First-principles data

With r2SCAN, we obtain for (111)-twinned MnP-type NiSi with Ni replaced by Co at the twin boundary (areal solute density 0.88 atoms/nm²) (remark: not checked against measurements; the solute's site lies off the boundary plane) a segregation energy relative to the equivalent site in bulk NiSi (negative if bound), most stable site of 0.05 eV.